DFT results

LiBr in P63mc, at 3 GPa by GLLB-SC → theoretical bandgap 8.67 eV; vs experimental value: LiBr (rock salt, Fm-3m) at ambient pressure: band gap = 7.6 eV (mostly low-temperature values)
Ga$_{6}$AlP$_{6}$As in R3m, under 4 GPa pressure by EV93 → theoretical bandgap 1.65 eV
barium aluminum oxide (BaAl$_{2}$O$_{4}$) in P6$_{3}$22, ε_[0001] = -1.2%, uniaxial by B3PW91 → theoretical bandgap 5.92 eV; vs experimental value: unstrained BaAl2O4 (P63): band gap = 5.8 eV (approximate)
In5Sb3As2 in C2 by DFT-r2SCAN → theoretical bandgap 0.00 eV; vs experimental value: InAs0.4Sb0.6 (alloy, F-43m): optical gap = 0.1 eV (298 K, approximate composition of gap minimum; may be raised by Moss-Burstein shift, optical absorption)
AgPtB in P-3m1, ε_[11-20] = -1%, uniaxial by HSE12s → theoretical bandgap 0.00 eV
C2H9N4Te4P in Cc by DSH → theoretical bandgap 2.52 eV
WVSi$_{4}$C$_{6}$ in P3m1 by DFT-HSE06 → theoretical bandgap 0.00 eV
MgZn$_{3}$S$_{2}$TeSe in Pm by DFT (LDA) → theoretical bandgap 1.14 eV